Compound	Case	Theory	Mixing enthalpy ΔH_mix with respect to Sn2SiGeSe8 and Sn2SiGeS8 in the same 2D structure [meV atom⁻¹]
Sn2SiGeSe4S4	two-dimensional (2D) nanosheet	PBEsol+D3(BJ)	-1.106